DFT results

Formula	Symmetry	Method	Result
CaIn6Sn	P4/mmm	DFT (r2SCAN)	EFG Vzz (Sn) -4.34 ×10²¹ V/m²; EFG asymmetry parameter η at the Sn site 0.00
Ti3RhSi3	Cmcm	DFT (r2SCAN)	EFG Vzz (Rh) 4.00 ×10²¹ V/m²; EFG asymmetry parameter η at the Rh site 0.87
ZrRuGa5	P4/mmm	DFT (r2SCAN)	EFG Vzz (Zr) -4.25 ×10²¹ V/m²; EFG asymmetry parameter η at the Zr site 0.00; absolute value of eQV_zz/h at the zirconium nucleus 18.1 MHz; highest nuclear quadrupole resonance frequency of zirconium 5.43 MHz; EFG Vzz (Ru) 1.29 ×10²¹ V/m²; EFG asymmetry parameter η at the Ru site 0.00
C8H5BrCl3N3	P21/m	r²SCAN+rVV10	EFG Vzz (Br) 78.4 ×10²¹ V/m²; EFG asymmetry parameter η at the Br site 0.04; absolute value of eQV_zz/h at the bromine nucleus 585 MHz; highest nuclear quadrupole resonance frequency of bromine 293 MHz
Ba6AsP2	C2/m	r²SCAN+rVV10	EFG Vzz (As) 3.39 ×10²¹ V/m²; EFG asymmetry parameter η at the As site 0.05; absolute value of eQV_zz/h at the arsenic nucleus 25.5 MHz; highest nuclear quadrupole resonance frequency of arsenic 12.8 MHz; EFG Vzz (P) 1.19 ×10²¹ V/m²; EFG asymmetry parameter η at the P site 0.18
Na3PaGe2Se6	C2/m	r²SCAN+rVV10	EFG Vzz (Pa) 14.2 ×10²¹ V/m²; EFG asymmetry parameter η at the Pa site 0.02; EFG Vzz (Ge) -1.04 ×10²¹ V/m²; EFG asymmetry parameter η at the Ge site 0.02; absolute value of eQV_zz/h at the germanium nucleus 4.91 MHz; highest nuclear quadrupole resonance frequency of germanium 0.818 MHz
TiNi6Sn	P4/mmm	DFT (r2SCAN)	EFG Vzz (Ti) 0.79 ×10²¹ V/m²; EFG asymmetry parameter η at the Ti site 0.00; absolute value of eQV_zz/h at the titanium nucleus 4.75 MHz; highest nuclear quadrupole resonance frequency of titanium 1.02 MHz; EFG Vzz (Sn) 1.81 ×10²¹ V/m²; EFG asymmetry parameter η at the Sn site 0.00
NiO2	P63/mmc	r²SCAN+U+rVV10	EFG Vzz (Ni) -2.01 ×10²¹ V/m²; EFG asymmetry parameter η at the Ni site 0.00; absolute value of eQV_zz/h at the nickel nucleus 7.86 MHz; highest nuclear quadrupole resonance frequency of nickel 3.93 MHz; EFG Vzz (O) -3.99 ×10²¹ V/m²; EFG asymmetry parameter η at the O site 0.00
Cs6PbI8	R-3	r²SCAN+rVV10	EFG Vzz (Cs) 2.60 ×10²¹ V/m²; EFG asymmetry parameter η at the Cs site 0.77; absolute value of eQV_zz/h at the cesium nucleus 0.215 MHz; highest nuclear quadrupole resonance frequency of cesium 0.043 MHz; EFG Vzz (Pb) 1.51 ×10²¹ V/m²; EFG asymmetry parameter η at the Pb site 0.00
Ca3Mg2Sn4	C2/m	DFT (r2SCAN)	EFG Vzz (Mg) 0.43 ×10²¹ V/m²; EFG asymmetry parameter η at the Mg site 0.96; absolute value of eQV_zz/h at the magnesium nucleus 2.08 MHz; highest nuclear quadrupole resonance frequency of magnesium 0.554 MHz
CaCo6Sb4	P-6m2	DFT (r2SCAN)	EFG Vzz (Ca) -1.10 ×10²¹ V/m²; EFG asymmetry parameter η at the Ca site 0.00; absolute value of eQV_zz/h at the calcium nucleus 1.08 MHz; highest nuclear quadrupole resonance frequency of calcium 0.232 MHz
C12H18N8O2	P-1	r²SCAN+rVV10	EFG Vzz (O) 12.1 ×10²¹ V/m²; EFG asymmetry parameter η at the O site 0.98; absolute value of eQV_zz/h at the oxygen nucleus 7.46 MHz; highest nuclear quadrupole resonance frequency of oxygen 1.98 MHz
Sc6AgGa2	P42/mnm	DFT (r2SCAN)	EFG Vzz (Ag) 1.46 ×10²¹ V/m²; EFG asymmetry parameter η at the Ag site 0.80; EFG Vzz (Ga) -2.25 ×10²¹ V/m²; EFG asymmetry parameter η at the Ga site 0.91; absolute value of eQV_zz/h at the gallium nucleus 9.30 MHz; highest nuclear quadrupole resonance frequency of gallium 5.25 MHz
α-NaMnO2	C2/m	r²SCAN+U	EFG Vzz (Na) -1.09 ×10²¹ V/m²; EFG asymmetry parameter η at the Na site 0.62; absolute value of eQV_zz/h at the sodium nucleus 2.75 MHz; highest nuclear quadrupole resonance frequency of sodium 1.46 MHz; EFG Vzz (Mn) -2.75 ×10²¹ V/m²; EFG asymmetry parameter η at the Mn site 0.65
Mg2CoNiGe2	Ibam	DFT (r2SCAN)	EFG Vzz (Ge) -2.46 ×10²¹ V/m²; EFG asymmetry parameter η at the Ge site 0.12; absolute value of eQV_zz/h at the germanium nucleus 11.7 MHz; highest nuclear quadrupole resonance frequency of germanium 1.94 MHz
TiNi4Si2	P42/mnm	DFT (r2SCAN)	EFG Vzz (Ti) -2.13 ×10²¹ V/m²; EFG asymmetry parameter η at the Ti site 0.12; absolute value of eQV_zz/h at the titanium nucleus 12.7 MHz; highest nuclear quadrupole resonance frequency of titanium 2.72 MHz; EFG Vzz (Ni) 1.78 ×10²¹ V/m²; EFG asymmetry parameter η at the Ni site 0.38
C12H12N2O8U	P-1	r²SCAN+rVV10	EFG Vzz (N) -8.52 ×10²¹ V/m²; EFG asymmetry parameter η at the N site 0.28; absolute value of eQV_zz/h at the nitrogen nucleus 4.21 MHz; highest nuclear quadrupole resonance frequency of nitrogen 3.45 MHz; EFG Vzz (U) 97.0 ×10²¹ V/m²; EFG asymmetry parameter η at the U site 0.08
AgBiGeTe3	Imm2	r²SCAN+rVV10	EFG Vzz (Ge) 1.36 ×10²¹ V/m²; EFG asymmetry parameter η at the Ge site 0.01; absolute value of eQV_zz/h at the germanium nucleus 6.44 MHz; highest nuclear quadrupole resonance frequency of germanium 1.07 MHz
AgMnVCl6	P-31c	r²SCAN+U	EFG Vzz (Ag) -1.38 ×10²¹ V/m²; EFG asymmetry parameter η at the Ag site 0.00; EFG Vzz (Mn) 0.89 ×10²¹ V/m²; EFG asymmetry parameter η at the Mn site 0.00; absolute value of eQV_zz/h at the manganese nucleus 7.09 MHz; highest nuclear quadrupole resonance frequency of manganese 2.13 MHz
C8H16N2O6S	C2/c	r²SCAN+rVV10	EFG Vzz (N) 3.03 ×10²¹ V/m²; EFG asymmetry parameter η at the N site 0.11; absolute value of eQV_zz/h at the nitrogen nucleus 1.50 MHz; highest nuclear quadrupole resonance frequency of nitrogen 1.16 MHz; EFG Vzz (S) 15.7 ×10²¹ V/m²; EFG asymmetry parameter η at the S site 0.48
Nb2Ga5	P4/mbm	DFT (r2SCAN)	EFG Vzz (Nb) -9.15 ×10²¹ V/m²; EFG asymmetry parameter η at the Nb site 0.41; absolute value of eQV_zz/h at the niobium nucleus 70.8 MHz; highest nuclear quadrupole resonance frequency of niobium 11.6 MHz
GdNiCuSi2	I-4m2	DFT (r2SCAN)	EFG Vzz (Gd) 0.88 ×10²¹ V/m²; EFG asymmetry parameter η at the Gd site 0.00; absolute value of eQV_zz/h at the gadolinium nucleus 27.1 MHz; highest nuclear quadrupole resonance frequency of gadolinium 13.5 MHz; EFG Vzz (Ni) -0.29 ×10²¹ V/m²; EFG asymmetry parameter η at the Ni site 0.00
C5H12CuN2O4	P-1	r²SCAN+rVV10	EFG Vzz (Cu) -6.14 ×10²¹ V/m²; EFG asymmetry parameter η at the Cu site 0.35; absolute value of eQV_zz/h at the copper nucleus 32.6 MHz; highest nuclear quadrupole resonance frequency of copper 16.7 MHz
Sn2OF5	C2/m	DFT (r2SCAN)	EFG Vzz (O) -11.2 ×10²¹ V/m²; EFG asymmetry parameter η at the O site 0.26; absolute value of eQV_zz/h at the oxygen nucleus 6.94 MHz; highest nuclear quadrupole resonance frequency of oxygen 2.06 MHz